We ran HSE06 hybrid DFT on a Ru substitutional on Zr (Ru_Zr) in monoclinic ZrO2 (charge -3, spin 1/2, about C1 symmetry, nucleus: Zr with 7 O at 1.98 to 2.30 Å, 3.65 Å from the atom with the most spin) (remark: not checked against measurements; this charge is never the stable one; the sign means little, as η is near 1) and found that its ⁹¹Zr quadrupole coupling constant CQ is -35.1 MHz and its η is 0.98.